[GGA-PBEsol] AlGa3PSb3 (Pmm2): computed energy of the lowest unoccupied state relative to the highest occupied state = 0.125 eV, computed largest spacing between adjacent energy levels near the Fermi level = 0.221 eV
[SOGGA] SnSc3O (Pm-3m), v(Sn)⁰, 35-atom cell: density of electronic states g(E) within roughly 0.4 eV on either side of the Fermi level = 0.850 states/eV per atom
[rMS-RPBEl] RuZr6Te2 (P-62m): volume = 21.6 A^3/atom
[HISS] FeMn2B2 (P4/mbm), (101) surface plane, 9.0 Å film: net magnetization = 1.72 μB/atom
[MACE-MPA-0 (machine-learned potential)] Si4C (I41/amd), As substituting for Si (next to 2 C), 1 in 40: energy of substitution = 0.99 eV
[BEEF-vdW] Nb2Cu3O8 (P-1), Ca(Cu) (site 1 of 2), 1 in 6 (remark: not the ground state; doubtful: it includes the strain energy of another functional's geometry): energy of substitution = -5.41 eV
[r²SCAN] Ga4PAs2Sb (P-42m), Se(As), 1 in 8: computed largest spacing between adjacent energy levels near the Fermi level = 0.467 eV, computed energy of the lowest unoccupied state relative to the highest occupied state = 0.000 eV
[rVV10] ZrHf4SSe9 (P3m1), v(Hf)⁰ (site 1 of 4), 45-atom cell, from the pure elements: formation enthalpy = 6.74 eV
[r²SCAN] ThSi2-type YSi2, Ga(Si), 1 in 36: density of electronic states g(E) within roughly 0.4 eV on either side of the Fermi level = 0.400 states/eV per atom
[HISS] PbO2 (C2/m), (100) surface plane, 7.8 Å film: computed energy band gap = 1.78 eV; vs experimental value: bulk PbO2 (β, P42/mnm): optical gap 1.7 eV
[LDA] AlGa4P3Sb2 (Cm), (010) surface plane, 8.1 Å film: VBM depth below vacuum = 5.17 eV
[GGA-PBEsol] Rh3ZrY2 (P-3m1), (10-10) surface plane, 4.1 Å film: specific surface energy = 1.58 J m-2